First-principles data

crystal & space group & case & method & absorption efficiency factor at a wavelength of 1064 nm & wavelength at which the disc resonates [nm] & Q_abs of the disk at its resonance wavelength \\
\hline
cubic SrVO3 & Pm-3m & wavelength: 1064, diameter: 100, height: 30 & FDTD & 0.48 & 1434 & 3.60 \\